* Y$_4$In$_3$Al (No. 123): r²SCAN atomic volume 25.7 Å³/atom
* Ra2Cu2Cm2Ti2O11 (P4/mmm): r2SCAN+U minimum titanium–oxygen bond distance d$_{min}$ 1.85 Å, minimum copper–oxygen bond distance d$_{min}$ 1.97 Å, Cm–O nearest-neighbor distance 2.47 Å, minimum radium–oxygen bond distance d$_{min}$ 2.81 Å
* KGdSe$_2$ (No. 166): r2SCAN+rVV10 conduction-band density-of-states effective mass 1.6 m0, conduction-band effective DOS at 300 K 5.1e+19 per cm³, energy of the next same-spin conduction band above the lowest conduction band 0.00 eV, hole effective mass m$_p$* 0.80 m0, valence band DOS mass 1.5 m0, 300 K effective density of valence-band states N$_V$ 4.6e+19 per cm³
* PbZrSiO$_5$ (No. 15): r²SCAN electron effective mass 1.40 m0
* KAgZnSe2 (Cmme): r2SCAN+rVV10 effective mass of holes in the a direction 0.28 m0, hole effective mass along b 1.2 m0, hole effective mass along the c axis 1.2 m0
* CaRh$_4$Ga$_6$ (No. 187): r²SCAN atomic volume 16.2 Å³/atom
* Pd$_2$Pt$_4$Sb (No. 1): r²SCAN theoretical band gap with SOC 0.00 eV
* Ti2ON2 (P1): HSE06 theoretical bandgap 2.06 eV